DFT results

r2SCAN+rVV10 predicts that the band of the antisymmetric C-H stretch of CH3 bonded to Si (6 modes per cell) at the reacting site after the step Si-H* + SiMe3Cl → Si-SiMe3* + HCl on dimerized Si(100) slab (2×1 reconstruction, one terminal H per dimer atom) (cell area 1.2 nm²) (remark: the product may have lower forms) has an intensity-weighted mean harmonic frequency of 3098 cm⁻¹, a Morse-corrected vibrational frequency of 2970 cm⁻¹ and a harmonic wavenumber with deuterium substituted for hydrogen of 2291 cm⁻¹.

a mean-field microkinetic model on rev-vdW-DF2 (worse than guessing on published processes) gives the Ru(DMPD)2/HCHO thermal ALD process for Ru on Ru(0001) (doses: 10 Pa for 2 s then 100 Pa for 10 s, with 5 s purges, dmpd: 2,4-dimethylpentadienyl) (remark: this model missed its lab check; the model has no sink for the precursor's carbon, so any that stays limits growth; no growth of Ru, with solid C favoured; that may be false, as this functional puts deposition too far uphill; not yet steady) a net Ru loading per cycle at T = 200 °C of 0.0073 atoms/nm².

r²SCAN predicts that an O atom (bonded to 4 Zn; 3.15 Å from the defect) at an O vacancy holding one H (charge +1; as H on metal; the missing O was bonded to 1 In, 1 Ga and 1 Zn; nearest metals Ga at 2.0 Å, Zn at 2.0 Å, In at 2.5 Å, Zn at 3.2 Å and In at 3.4 Å) in amorphous InGaZnO<sub>4</sub> (remark: not checked against measurements; a learned potential made the glass; without the cell's charged background, about 0.2 eV higher per unit of positive charge; with the core hole its sign may differ) has an initial-state oxygen 1s core-electron binding energy minus its mean value in the film without defects of 0.34 eV and an initial-state oxygen 1s core-electron binding energy minus that of the same atom without the defect of 0.15 eV.

rev-vdW-DF2 predicts that the reaction Mo(acac)* + O* → Mo(CH3C(O)CHC(CH2)O)* + OH* on Mo(111) (acac: acetylacetonate) has a d(C–H) at the transition state for the bond being cleaved of 1.40 Å, a H-O separation at the saddle point for the nascent bond of 1.22 Å, a TS imaginary mode frequency with a frozen slab (absolute value) of 1351 cm⁻¹, a Bader charge on the adsorbate in the transition state (net) of -1.86 e and a ΔZPE‡ (forward) of -0.12 eV.

HSE06 on r2SCAN geometries predicts that an O atom (bonded to 2 Ga and 1 Zn at 1.86 to 1.99 Å) in In-Ga-Zn oxide (amorphous, 2:1:2 metal atomic ratio) (quenched sample no. 1, free of defects) (remark: such values missed their lab check; a learned potential made the glass; the sign means little, as η is near 1) has a C_Q(¹⁷O) of 4.12 MHz.

rev-vdW-DF2//r2SCAN+rVV10 predicts that the reaction O-H* + Hf(MeCp)2Me2 → O-Hf(MeCp)Me2* + MeCpH (Hf(MeCp)2Me2 = dimethylbis(methylcyclopentadienyl)hafnium) on a-SiO<sub>2</sub> (4.1 OH/nm²) (1.45 nm² supercell) (remark: not checked against measurements; one patch of a glass that a learned potential made; the slab has a lower form) has a ΔE, separated reactants → adsorbed products of -0.95 eV, a reaction energy to the fully separated products, referenced to the separated reactants of -0.23 eV and an energy cost of desorbing the volatile by-product of 0.72 eV.

RPBE on rescaled r2SCAN geometries predicts that a substrate-free layer, 1.86 nm thick, parallel to the (111) plane of copper (Fm-3m) (slab of 9 atomic layers, ordered O adlayer (9 atoms/nm²) on the top surface) (remark: this method missed its lab check on elements' work functions) has an average work function of the top and bottom surfaces of 5.51 eV.

r2SCAN+rVV10 predicts that a Ta atom (bonded to 5 Cl, and to O of the surface) of intact adsorbed TaCl5 on amorphous Al2O3 with 7.2 OH per nm² (coverage 0.90 per nm²) (remark: one small patch, and a learned potential made the glass; the surface is metastable, as it has a lower form; a bond of the surface opens) has a shortest Ta–Cl bond of 2.28 Å, a maximum Ta–Cl bond length of 2.54 Å, a r(Ta_ads–O_surf) of 1.84 Å and a height above the topmost non-hydrogen atom of the adsorbate-free surface of 1.1 Å.

r2SCAN+rVV10 gives the 180° DW on (21-30) in wurtzite-type AlN (IDB* model, kink interval 2½ cells, step mechanism: kink motion, biaxial strain (in the plane perpendicular to the polarization axis): +5%) (remark: not checked against measurements) a domain wall energy density of 221.8 mJ/m², a ΔE‡ for a one-step displacement of the whole domain wall, per wall area of 112.1 mJ/m², a lattice depinning field of the domain wall moving as a whole, 0 K of 18 MV/cm and a polarization change across the domain wall of 222.1 μC/cm².

LAK on r2SCAN geometries gives an O atom (bonded to 2 In and 1 Ga at 1.83 to 2.24 Å) in amorphous In-Ga oxide (In:Ga = 1:1) (defect-free, quenched sample 4) (remark: such values missed their lab check; a learned potential made the glass) a C_Q(¹⁷O) of 3.47 MHz.

r2SCAN with semicore states gives an O atom (bonded to 1 In and 3 Zn at 2.02 to 2.17 Å) (the higher in coupling of 2 such) in amorphous In-Zn oxide (In:Zn = 1:3) (defect-free, quenched sample 4) (remark: such values missed their lab check; a learned potential made the glass) a C_Q(¹⁷O) of 3.29 MHz.

DD-PBE0 on HSE06 geometries predicts that a Co<sub>Ga</sub> center in beta-gallia (charge -1, spin 3/2, on the Ga site with 6 O at a mean 2.00 Å, about Cs symmetry, nucleus: Ga with 4 O at 1.84 Å, 3.26 Å from the atom with the most spin) has a nuclear quadrupole coupling constant (NQCC) of gallium-69 of -19.8 MHz and a Voronoi spin population of the atom of 0.001 electrons.

ωB97M-V//PBE0-D3(BJ) predicts that the gas-phase reaction Ti(C5Me5)Br3 → Ti(C5Me5)Br2 + Br (remark: the functionals disagree widely) has a bond-breaking enthalpy at 298 K of 272.5 kJ mol⁻¹, a Gibbs energy change on reaction at 298 K and 1 bar of 229 kJ mol⁻¹, a Gibbs energy change on reaction at 500 K and 1 bar of 200 kJ mol⁻¹ and a Gibbs energy change on reaction at 700 K and 1 bar of 171 kJ mol⁻¹.

r2SCAN+rVV10 predicts that a gain peak (mostly the N-H stretch of weakly hydrogen-bonded NH bonded to two Si) in the infrared difference spectrum (after less before, reacting groups only, field normal to the surface, 20 cm-1 line width) of the step N-H* + Si(nPr)Cl3 → N-Si(nPr)Cl2* + HCl on β-Si<sub>3</sub>N<sub>4</sub>(0001) with 6.0 NH<sub>2</sub>/nm² and 6.0 NH/nm² (cell area 1.5 nm²) (remark: not checked against measurements; the product may have lower forms) has a per-cell gain in infrared absorption intensity, given as that of one equally tall line of 13 km/mol.

r2SCAN+rVV10//rev-vdW-DF2 predicts that the elementary step Al(CH<sub>3</sub>)<sub>2</sub>Br* → Al(CH<sub>3</sub>)Br* + CH<sub>3</sub>* on Al-terminated γ-phase TiAl(110) (remark: the same calculation in rev-vdW-DF2 missed its lab check; the saddle has no imaginary mode on a rigid slab; the slab's lower magnetic state isn't used; the top lies below the separated reactants or products) has an E<sub>TS</sub> − E<sub>IS</sub>, with the adsorbed reactant as initial state of 0.01 eV and a transition-state energy relative to the gas-phase reactant of -1.50 eV.

r²SCAN gives H<sub>i</sub>-H<sub>i</sub> in m-hafnium dioxide (ground-state configuration in each charge state) (remark: not checked against measurements) a lowest principal value of the force dipole tensor at defect charge q = 0 (positive when it dilates the crystal) of 3.6 eV, an intermediate eigenvalue of the elastic dipole tensor in charge state 0 (positive for lattice expansion) of 4.6 eV and a largest eigenvalue of the defect force-dipole tensor at charge 0 (positive when the defect expands the lattice) of 7.2 eV.

HSE06 on r2SCAN geometries predicts that an O atom (bonded to 3 In and 1 Ga; to 2 In and 1 Ga without the defect; 2.68 Å from the defect) at an O vacancy (charge 0; the missing O was bonded to 2 In and 1 Zn; nearest metals In at 1.4 Å, In at 2.1 Å, Zn at 2.2 Å, In at 3.2 Å and Zn at 3.3 Å) in In-Ga-Zn oxide (amorphous, 5:1:3 metal atomic ratio) (remark: such values missed their lab check; a learned potential made the glass) has a C_Q(¹⁷O) of -3.39 MHz.

DD-RSH-CAM gives Ni on Mo's site in 3R-MoS2 (R3m) a nearest-neighbour Ni–S distance, charge state 0 of 2.35 Å, a Ni off-site displacement, q = 0 of 0.35 Å, a nearest-neighbour Ni–S distance, charge state -1 of 2.41 Å, a Ni off-site displacement, q = -1 of 0.10 Å, a nearest-neighbour Ni–S distance, charge state -2 of 2.34 Å and a Ni off-site displacement, q = -2 of 0.33 Å.

B2GP-PLYP-D3(BJ)//ωB97X-D3(BJ) predicts that the electron-induced dipolar dissociation of gaseous RuO<sub>2</sub>F<sub>2</sub> into F⁻ and RuO<sub>2</sub>F⁺ (remark: not checked against measurements; the double hybrid and the other functionals disagree; a ground state's spin is unsure; spin-contaminated) has a thermochemical threshold at 0 K of 11.82 eV.

one-shot HSE06 on r2SCAN+rVV10 orbitals and geometries predicts that a free-standing (101) film of 8 cation layers cut from polar orthorhombic (Pca21) ZrO2 (polar axis c, with 1 × (O replaced by NH) on each face per 37 Å² cell) (remark: not checked against measurements; it may have no barrier to the lower form; sensitive to the arrangement of H; only metastable; the k-mesh can miss a band edge) has an ionisation energy of the positively polarised face of 4.15 eV, an ionization energy (IE) at the face with negative polarization charge of 6.42 eV, a χ (P⁺ surface) of 1.42 eV, an electron affinity of the negative polar surface of 3.69 eV and a theoretical VBM–CBM gap (counting any surface states) of 2.7 eV.

HSE predicts that Pt on Ga's site in zinc-blende GaAs (F-43m) (net spin 2 μB at charge +1 and 3 μB at charge 0) (remark: the spin is unsure; such values missed their lab check) has an energy released on relaxing charge state +1 from the equilibrium geometry of charge state 0 to its own of 0.09 eV, a Huang–Rhys factor S for relaxation in charge state +1 from the geometry of charge state 0 of 6.5, an accepting-mode phonon energy ħΩ for charge state +1, along the +1/0 configuration coordinate of 12 meV, an energy released on relaxing charge state 0 from the equilibrium geometry of charge state +1 to its own of 0.11 eV, a Huang–Rhys factor S for relaxation in charge state 0 from the geometry of charge state +1 of 7.0 and an accepting-mode phonon energy ħΩ for charge state 0, along the +1/0 configuration coordinate of 14 meV.

RPBE//rev-vdW-DF2 predicts that the conversion of adsorbed TiF<sub>4</sub> and adsorbed AlH<sub>2</sub> into adsorbed AlH<sub>2</sub>F and adsorbed TiF<sub>3</sub> on Al-terminated Al<sub>3</sub>Ti(110) (remark: the saddle has no imaginary mode on a rigid slab) has a barrier height from the separately adsorbed reactants of 0.54 eV.

PBE0-D3(BJ)/SMD//B3LYP-D4 with 12 explicit outer waters gives the reaction [Ru(H<sub>2</sub>O)<sub>6</sub>]³⁺ + H<sub>2</sub>PO<sub>4</sub>⁻ ⇌ [Ru(H<sub>2</sub>PO<sub>4</sub>)(H<sub>2</sub>O)<sub>5</sub>]²⁺ + H<sub>2</sub>O in aqueous solution (ligand, in any protonation state: phosphate) (remark: the same calculation in ωB97M-V/SMD missed its lab check; the method's mean absolute error on like measurements is 2.2 log units) a log stability constant (log₁₀ K) at 25 °C of 3.5.

r²SCAN predicts that a Co<sub>Ge</sub> center in germanium (ground-state configuration in each charge state) has an Ω<sub>rel</sub> for q = -1 with E<sub>F</sub> at the valence-band maximum of -5.8 Å3, a relaxation volume in charge state -1 with the Fermi level at the conduction band minimum of -13.3 Å3, a sensitivity of the defect formation energy to biaxial tensile strain in the (001) plane, charge state -1, electron chemical potential at the VBM of 34 meV/%, a rate of change of the formation energy with uniaxial-stress tensile strain along [110], q = -1, Fermi energy at the valence band edge, lowest value over orientations of 17 meV/% and a max ∂E<sub>form</sub>/∂ε for [110] uniaxial stress, tension positive, maximum taken over orientations, charge state q = -1, ε<sub>F</sub> = VBM of 17 meV/%.

LAK ΔSCF on r2SCAN geometries predicts that an O atom (neighbours Ga at 1.90 Å (which has 4 O), Ga at 1.93 Å (5 O), Ga at 1.94 Å (5 O), Ga at 2.31 Å (4 O); 2.61 Å from the defect) at interstitial H (charge -1; as H on metal; nearest metals Ga at 1.6 Å, Zn at 1.7 Å, Ga at 2.5 Å, Ga at 3.0 Å and In at 3.0 Å) in amorphous In-Ga-Zn oxide (In:Ga:Zn = 2:3:1) (remark: not checked against measurements; a learned potential made the glass; usually not the lowest form at this charge; includes a lasting rearrangement of the glass; without the cell's charged background, about 0.2 eV higher per unit of positive charge) has an oxygen 1s core-level binding energy minus its mean value in the film without defects of 0.19 eV.

r2SCAN+rVV10 predicts that a surface W atom (bonded to 2 H and 10 W; level with the adsorbate-free surface's top heavy atom) beside the adsorbed product of the step H2 → H* + H* (H2 dissociates at a bond to H) on W(110) (clean surface) (adsorbed at a surface density of 0.88 × 10¹⁴ per cm²) (remark: the product may have lower forms) has a W–H bond length of 1.91 Å, a lower end of the W–W bond-length range of 2.69 Å and a length of the longest tungsten–tungsten bond of 3.16 Å.

rev-vdW-DF2 predicts that the reaction CN* → C* + N* on Si-terminated C49-TiSi2(021) (axes a < c < b) has a d(C–N) at the transition state for the bond being cleaved of 1.97 Å, a TS imaginary mode frequency with a frozen slab (absolute value) of 494 cm⁻¹, a Bader charge on the adsorbate in the transition state (net) of -3.41 e and a ΔZPE‡ (forward) of -0.06 eV.

B2GP-PLYP-D3(BJ)//ωB97X-D3(BJ) gives gaseous SiCl2(py) (name: dichloro(pyridine)silicon) (remark: not checked against measurements) an IE_v of 7.96 eV, an adiabatic ionization potential of 7.07 eV, a vertical electron affinity of 0.62 eV, an adiabatic electron affinity (AEA) of 1.11 eV and a vertical electron detachment energy of the anion of 1.43 eV.

HSE predicts that an Au<sub>Ga</sub> center in gallium(III) phosphide (total magnetic moment 1 μB for q = -1 and 0 μB for q = -2) (remark: from an extrapolated curve; such barriers missed their lab check, and real ones can be far lower) has a classical hole-capture energy barrier from the crossing of the configuration-coordinate curves, initial charge -2 of 1.34 eV.

r2SCAN+rVV10 predicts that isolated Pd atom on substrate-free 1T-ZrS<sub>2</sub> single layer with a cross-layer S vacancy pair on nearest-neighbour top and bottom sites (as-landed position, N<sub>sheet</sub> = 46 with PBC) has a top filled electronic level, measured from the vacuum level on the side where the atom sits of -5.16 eV and an E<sub>LUMO</sub> − E<sub>vac</sub> (atom side) of -5.04 eV.

r2SCAN-D4//ωB97X-D3(BJ) gives the gas-phase dissociative ionization e⁻ + CH2CN → CHCN + H⁺ + 2 e⁻ (parent molecule: cyanomethyl radical) (remark: not checked against measurements) a thermochemical threshold at 0 K of 17.81 eV.

binary-encounter-Bethe (BEB) theory on Hartree-Fock orbitals with an ωB97M-V threshold predicts that gaseous GeH(OMe)2 (name: hydridodimethoxogermanium) (remark: not checked against measurements) has an electron-impact TICS at 70 eV of 11.8 Å², an electron-impact TICS at 100 eV of 11.7 Å², an electron-impact TICS at 200 eV of 9.49 Å², an electron-impact TICS at 500 eV of 5.67 Å² and an electron-impact TICS at 1000 eV of 3.46 Å².